Computed values

With HSE06 on r2SCAN geometries, we obtain for an O atom (bonded to 1 In, 1 Ga and 1 Zn; 3.69 Å from the defect) at interstitial H (charge -1; as a hydroxyl; nearest metals Ga at 2.5 Å, Zn at 2.8 Å, In at 2.9 Å, Ga at 3.0 Å and Zn at 3.3 Å) in In-Ga-Zn oxide (amorphous, 1:1:2 metal atomic ratio) (remark: such values missed their lab check; a learned potential made the glass; metals trap two of the electrons, and in HSE06 such forms are almost never as stable as charge +1; includes a lasting rearrangement of the glass; the sign means little, as η is near 1) a ¹⁷O NMR quadrupolar coupling parameter C_Q of -5.42 MHz. Calculations on Al(CH3)2I adsorbed on Mo(321) with RPBE//rev-vdW-DF2 (remark: the same calculation in rev-vdW-DF2 missed its lab check; some starts fell apart, so it may be short-lived) yield a binding energy to the surface (negative if bound) of -1.72 eV and a ΔE<sub>form</sub> (ref. Al(s), CH<sub>4</sub>(g), HI(g), H<sub>2</sub>(g)) of -1.38 eV.